Q: What does MACE-MPA-0+D3(BJ) (machine-learned potential) give for chalcostibite CuSbS$_{2}$ (Pnma, #62) (+1.6% equibiaxial strain in (001), other strain components zero)?
A: The strain-induced change in total energy is 3.869 meV per atom and the average in-plane stress (tensile positive) is 1.858 GPa.

Q: What does MACE-MPA-0 (machine-learned potential) give for LaNi$_{2}$Zn (P6$_{3}$/mmc, #194) (+2.4% equibiaxial strain in (0001), other strain components zero)?
A: The strain-induced change in total energy is 11.18 meV per atom and the average in-plane stress (tensile positive) is 4.208 GPa.

Task: estimate the PET-OMat-S (machine-learned potential) result for GeSnC$_{2}$ (R3m, #160) ([0001] axis strained uniaxially by +1.6%).
Answer: strain-induced change in total energy 3.178 meV per atom and uniaxial stress σ (positive in tension) 4.271 GPa

Q: What does SevenNet-l3i5 (machine-learned potential) give for Co$_{3}$Cu$_{3}$Sn$_{2}$ (Amm2, #38) (biaxially strained by -4.5% in the (001) plane)?
A: The strain-induced change in total energy is 28.70 meV per atom and the average in-plane stress (tensile positive) is -7.079 GPa.

Task: estimate the SevenNet-l3i5 (machine-learned potential) result for B2 RuAl (+2.4% [001] uniaxial strain, lateral dimensions fixed).
Answer: strain-induced change in total energy 7.413 meV per atom and uniaxial stress σ (positive in tension) 7.031 GPa

Q: What does MACE-MPA-0 (machine-learned potential) give for Fe$_{5}$Ni (R$\bar{3}$m, #166) (+1.6% equibiaxial strain in (11$\bar{2}$0), other strain components zero)?
A: The strain-induced change in total energy is 3.538 meV per atom and the average in-plane stress (tensile positive) is 2.579 GPa.

Task: estimate the PET-OMat-S (machine-learned potential) result for Co2Ge (Pnma) (+2% biaxial strain in the (010) plane, other dimensions held).
Answer: strain-induced change in total energy 11.15 meV per atom and average in-plane stress (tensile positive) 7.349 GPa

Q: What does r²SCAN give for Li$_{2}$NiMn$_{3}$O$_{8}$ (R$\bar{3}$m, #166) (biaxially strained by -1% in the (0001) plane) (remark: not the ground state; doubtful: it includes the strain energy of another functional's geometry)?
A: The strain-induced change in total energy is -1.909 meV per atom.

Q: What does PBE+D3(BJ) give for a two-dimensional structure of Bi$_{2}$Te$_{3}$ (biaxial strain ε$_{∥}$ = +1%)?
A: The strain-induced change in total energy is 1.517 meV per atom and the mean normal membrane stress (tension positive) is 0.720 N/m.

Task: estimate the PET-OMat-S (machine-learned potential) result for Al4PSb3 (Pmm2) (-1% biaxial strain in the (001) plane).
Answer: strain-induced change in total energy 1.545 meV per atom and average in-plane stress (tensile positive) -0.887 GPa

Q: What does PET-OMat-S+D3(BJ) (machine-learned potential) give for wurtzite InAs (P63mc) (-1% biaxial strain in the (0001) plane)?
A: The strain-induced change in total energy is 2.060 meV per atom and the average in-plane stress (tensile positive) is -1.165 GPa.

Q: What does PBEsol give for InAlO3 (R32) (+0.75% uniaxial strain along [0001])?
A: The strain-induced change in total energy is 0.379 meV per atom and the uniaxial stress σ (positive in tension) is 1.785 GPa.

Task: estimate the PBE+D3(BJ) result for InGa$_{2}$Sb$_{3}$ (Imm2, #44) (biaxially strained by -2% in the (001) plane).
Answer: strain-induced change in total energy 5.901 meV per atom and average in-plane stress (tensile positive) -1.513 GPa

Q: What does r²SCAN give for Zn2GaIn3O8 (R-3m) (+2.4% biaxial strain in the (0001) plane)?
A: The strain-induced change in total energy is 12.01 meV per atom and the average in-plane stress (tensile positive) is 6.480 GPa.

Q: What does PET-OMat-S (machine-learned potential) give for TiNiGeSi (Pm) (+1% uniaxial strain along [100])?
A: The strain-induced change in total energy is 0.524 meV per atom and the uniaxial stress σ (positive in tension) is 1.224 GPa.

Q: What does MACE-MPA-0 (machine-learned potential) give for MnSe2 (Pa-3) (+2% biaxial strain in the (001) plane) (remark: not the ground state)?
A: The strain-induced change in total energy is 5.699 meV per atom and the average in-plane stress (tensile positive) is 2.268 GPa.